Within r²SCAN+rVV10, one Ar atom in amorphous GeSe (at one cell's lowest site, centred 2.75 Å from the nearest atom of the undisturbed glass, closest contact Ar to Ge 3.24 Å, at rest) (remark: a learned potential made the glass) is found to have a harmonic wavenumber of the guest with the glass held still (highest mode) of 150 cm-1, a harmonic wavenumber of the guest with the glass held still (2nd highest mode) of 100 cm-1 and a harmonic wavenumber of the guest with the glass held still (3rd highest mode) of 90 cm-1.

One Ar atom in amorphous SiOₓ with x = 1.5 (modelled as Si44O66) (at one cell's lowest site, centred 3.08 Å from the nearest atom of the undisturbed glass, closest contact Ar to O 3.14 Å, at rest) was studied in r²SCAN+rVV10 (remark: the glass is a bond-switching model), where its harmonic wavenumber of the guest with the glass held still (highest mode) equals 90 cm-1, its harmonic wavenumber of the guest with the glass held still (2nd highest mode) equals 70 cm-1 and its harmonic wavenumber of the guest with the glass held still (3rd highest mode) equals 60 cm-1.

Within r²SCAN+rVV10, one CO2 molecule in amorphous As2Se3 (at one cell's lowest site, centred 2.54 Å from the nearest atom of the undisturbed glass, closest contact O to As 2.93 Å, at rest) (remark: a learned potential made the glass) is found to have a harmonic wavenumber of the guest with the glass held still (7th highest mode) of 100 cm-1, a harmonic wavenumber of the guest with the glass held still (8th highest mode) of 90 cm-1 and a harmonic wavenumber of the guest with the glass held still (9th highest mode) of 70 cm-1.

Within r²SCAN+rVV10, one triplet O2 molecule in amorphous-phase MgSiO<sub>3</sub> (at one cell's lowest site, centred 2.6 Å from the nearest atom of the undisturbed glass, closest contact O to Mg 2.31 Å, at rest) (remark: a learned potential made the glass; bonds of the glass change; the search can miss sites where the gas takes an electron or reacts) is found to have a harmonic wavenumber of the guest with the glass held still (highest mode) of 1570 cm-1, a harmonic wavenumber of the guest with the glass held still (2nd highest mode) of 230 cm-1, a harmonic wavenumber of the guest with the glass held still (3rd highest mode) of 210 cm-1, a harmonic wavenumber of the guest with the glass held still (4th highest mode) of 180 cm-1, a harmonic wavenumber of the guest with the glass held still (5th highest mode) of 170 cm-1 and a harmonic wavenumber of the guest with the glass held still (6th highest mode) of 120 cm-1.